Q: What does transition-state theory on RPBE with r2SCAN+rVV10's prefactor give for a single In adatom at an A step (with a square microfacet) of Al(111) (remark: the same calculation in r2SCAN+rVV10 missed its lab check on barriers; only a scale, as the barrier is under 3 kT)?
A: The interlayer mass-transport rate per path, hopping mechanism, downward, at 400 °C is 9.6e+10 s⁻¹.